DFT results

At the r2SCAN+rVV10 level, GdTe3 [Cmcm] (remark: without scattering by electrons or spins; metallic, and in good metals electrons carry most of the heat; the lattice part leaves out scattering by electrons, so may be too high) shows an electronic thermal conductivity at room temperature from the Wiedemann–Franz law (PBEsol) of 56.00 W m-1 K-1, a BTE-calculated LTC along the a axis at room temperature using r2SCAN of 4.99 W m-1 K-1, a b-axis lattice thermal conductivity at room temperature from the Boltzmann transport equation with r2SCAN of 0.60 W m-1 K-1, a c-axis phonon thermal conductivity κ_ph at room temperature (Boltzmann transport equation, r²SCAN meta-GGA) of 5.10 W m-1 K-1, a direction-averaged phonon thermal conductivity of the isotopically pure crystal at room temperature from the Boltzmann transport equation with r2SCAN of 3.68 W m-1 K-1 and a κ_L along the highest-κ direction at room temperature (r2SCAN, BTE) of 5.10 W m-1 K-1.

At the Boltzmann equation in r2SCAN level, cubic GaMg₃N [Pm-3m, cubic] (remark: without scattering by electrons; metallic, and in good metals electrons carry most of the heat; the lattice part leaves out scattering by electrons, so may be too high) shows a r²SCAN Wiedemann-Franz electronic thermal conductivity κ_el at room temperature of 55.00 W m-1 K-1, a ratio of largest to smallest principal lattice thermal conductivity at room temperature from the phonon Boltzmann equation at the r²SCAN level of 1.00, a κ_lat along the lowest-conductivity axis (T = 300 K, r²SCAN) of 7.90 W m-1 K-1 and a r2SCAN BTE lattice thermal conductivity at room temperature, averaged over x, y and z of 7.93 W m-1 K-1.

At the Boltzmann equation in r2SCAN level, O₂PdRh delafossite (remark: without scattering by electrons; metallic, and in good metals electrons carry most of the heat; the lattice part leaves out scattering by electrons, so may be too high) shows a r²SCAN Wiedemann-Franz electronic thermal conductivity κ_el at room temperature of 54.00 W m-1 K-1, a ratio of largest to smallest principal lattice thermal conductivity at room temperature from the phonon Boltzmann equation at the r²SCAN level of 1.01, a κ_lat along the lowest-conductivity axis (T = 300 K, r²SCAN) of 80.36 W m-1 K-1 and a r2SCAN BTE lattice thermal conductivity at room temperature, averaged over x, y and z of 80.57 W m-1 K-1.

According to r2SCAN+rVV10, 1T-ZrTe2 [P-3m1] (remark: without scattering by electrons; metallic, and in good metals electrons carry most of the heat; the lattice part leaves out scattering by electrons, so may be too high) has an electron thermal conductivity at room temperature via the Wiedemann–Franz relation (PBEsol including spin–orbit interaction) of 13.00 W m-1 K-1, a BTE-calculated LTC along the a axis at room temperature using r2SCAN of 8.89 W m-1 K-1, a b-axis lattice thermal conductivity at room temperature from the Boltzmann transport equation with r2SCAN of 8.89 W m-1 K-1, a c-axis phonon thermal conductivity κ_ph at room temperature (Boltzmann transport equation, r²SCAN meta-GGA) of 1.58 W m-1 K-1, a direction-averaged phonon thermal conductivity of the isotopically pure crystal at room temperature from the Boltzmann transport equation with r2SCAN of 6.56 W m-1 K-1 and a κ_L along the highest-κ direction at room temperature (r2SCAN, BTE) of 8.89 W m-1 K-1.

At the Boltzmann equation in the hybrid HSE06 level, Mg2InN [P63/mmc] (remark: without scattering by electrons; metallic, and in good metals electrons carry most of the heat; the lattice part leaves out scattering by electrons, so may be too high) shows a r²SCAN Wiedemann-Franz electronic thermal conductivity κ_el at room temperature of 18.00 W m-1 K-1, a κ_ph anisotropy ratio (max/min, 300 K, HSE06-BTE) of 4.87, a phonon thermal conductivity κ_ph in the direction where it is lowest, from the Boltzmann equation with HSE06 at room temperature of 2.00 W m-1 K-1 and an average lattice thermal conductivity at room temperature (HSE06) of 7.16 W m-1 K-1.

According to HSE06 hybrid DFT, rhombohedral AsCuGeTe [R3m, rhombohedral] (remark: without scattering by electrons; metallic, and in good metals electrons carry most of the heat; the lattice part leaves out scattering by electrons, so may be too high) has a r²SCAN Wiedemann-Franz electronic thermal conductivity κ_el at room temperature of 15.00 W m-1 K-1, a lattice contribution to the a-axis thermal conductivity at room temperature (HSE06 + BTE) of 12.80 W m-1 K-1, a κ_ph,b (300 K, HSE06 BTE) of 12.80 W m-1 K-1, a lattice part of the thermal conductivity parallel to c at room temperature (Boltzmann transport theory, HSE06 hybrid DFT) of 10.53 W m-1 K-1, a mean lattice contribution to the thermal conductivity at room temperature with all elements monoisotopic (Boltzmann equation, HSE06) of 12.38 W m-1 K-1 and a phonon thermal conductivity in the direction of highest conductivity at room temperature from HSE06 Boltzmann transport calculations of 12.80 W m-1 K-1.

According to r2SCAN meta-GGA, tetragonal LaP₂Rh₂ [P4/nmm, tetragonal] (remark: metallic, and in good metals electrons carry most of the heat) has a Wiedemann–Franz estimate of κ_e at room temperature of 13.00 W m-1 K-1, an average sound velocity v_m of 3.40 km s⁻¹, a maximum sound velocity over all directions of 5.86 km s⁻¹, a slowest speed of sound in any crystal direction of 2.81 km s⁻¹, an acoustic impedance Z (polycrystal) of 45.5 MRayl and a Cahill's glass limit of the phonon thermal conductivity at room temperature of 0.88 W m-1 K-1.

According to Boltzmann equation in r2SCAN+rVV10, rhombohedral Ge₃Te₄ [R-3m, rhombohedral] (remark: without scattering by electrons; metallic, and in good metals electrons carry most of the heat; the lattice part leaves out scattering by electrons, so may be too high) has a r²SCAN Wiedemann-Franz electronic thermal conductivity κ_el at room temperature of 10.00 W m-1 K-1, a κ_lat anisotropy (most conductive over least conductive direction) at room temperature in r2SCAN with a dispersion correction of 4.32, a lattice thermal conductivity along the least conductive direction at room temperature (dispersion-corrected r2SCAN) of 0.56 W m-1 K-1 and a r2SCAN BTE lattice thermal conductivity at room temperature, averaged over x, y and z of 1.80 W m-1 K-1.

At the r2SCAN meta-GGA level, orthorhombic NiPdTe [Pnma, orthorhombic] (remark: metallic, and in good metals electrons carry most of the heat) shows a Wiedemann–Franz estimate of κ_e at room temperature of 26.00 W m-1 K-1, an average sound velocity v_m of 2.29 km s⁻¹, a maximum sound velocity over all directions of 4.63 km s⁻¹, a slowest speed of sound in any crystal direction of 1.78 km s⁻¹, an acoustic impedance Z (polycrystal) of 42.3 MRayl and a Cahill's glass limit of the phonon thermal conductivity at room temperature of 0.67 W m-1 K-1.